Crystal & Symmetry & System & Theory & Remark & Result \\
\hline
Cu$_5$MgSc$_6$ & Cmmm, No. 65 & neutral Cu-site vacancy (V$_{\mathrm{Cu}}$) (site 3 of 3), 36-atom cell, from the pure elements & r²SCAN+D3(BJ) & - & formation energy E$_f$ 1.20 eV \\
WMoS2Se2 & Pmn21 & Ga substituting for W, 1 in 4 & rVV10 & - & ΔE$_{sub}$ 3.75 eV \\
Sn12GeSiO16 & P3m1 & neutral Sn vacancy (site 1 of 4), 30-atom cell, from the pure elements & hybrid DFT (HSE06) & doubtful: it includes the strain energy of another functional's geometry & formation energy E$_f$ 3.80 eV \\
Al$_2$CaZn$_4$(1 0 1) surface & I4/mmm, No. 139 & 8.2 Å film & DFT-PBEsol & - & vacuum work function 4.43 eV \\
CaF$_6$Sn(0 0 1) surface & Fm$\bar{3}$m, No. 225 & 12.7 Å film & MS2 & - & EA 3.94 eV \\
Cu$_3$Mg$_3$Y & P6$_3$/m, No. 176 & - & r²SCAN+SOC & - & near-Fermi-level density of states (DOS, window half-width ≈ 0.4 eV) 0.435 states/eV per atom \\
Ge$_2$Ru$_2$Yb & I4/mmm, No. 139 & - & DFT (r2SCAN) & - & mean atomic volume 17.7 Å³ per atom \\
CdCo$_6$Si$_3$Zn$_2$ & Cmmm, No. 65 & - & SevenNet-0 (machine-learned potential) & - & mean atomic volume 12.0 Å³ per atom \\
AsIn$_4$NP$_2$ & Pm, No. 6 & neutral antisite As on the N sublattice (As$_{\mathrm{N}}$), 32-atom cell & M06-SX & - & calculated highest occupied to lowest unoccupied eigenvalue gap 0.065 eV \\
Ag$_2$In(0 1 0) surface & Pnma, No. 62 & 6.3 Å film & DFT-PBEsol & - & surface energy σ 0.92 J/m² \\
tetragonal AlPt$_3$ & P4/mbm, No. 127 & Sn-for-Al substitution (Sn$_{\mathrm{Al}}$), 1 in 8 & AM05 & doubtful: it includes the strain energy of another functional's geometry & ΔE$_{sub}$ 1.47 eV \\
Ga$_2$RhSc$_3$ & P4/mmm, No. 123 & neutral Ga-site vacancy (V$_{\mathrm{Ga}}$), 24-atom cell, from the pure elements & SOGGA & doubtful: it includes the strain energy of another functional's geometry & formation energy E$_f$ 1.73 eV \\